1. TiVN (P3m1), (11-20) surface, 5.8 Å film: r²SCAN (remark: doubtful) electron work function 3.2 eV
2. FeCuCa2O3S (100) (P4/nmm), 3.7 Å thick layer: GGA-PBEsol electron work function 4.2 eV
3. AlGaZn2La (100) (Imm2), 10.5 Å thick layer: GGA-PBEsol electron work function 3.9 eV
4. Ga2In6TeSe7, silicon atom occupying an indium lattice site (SiIn) (site 3 of 6) in a sheet, 1 of 12 replaced: r²SCAN+D3(BJ) (remark: doubtful) electron work function 3.8 eV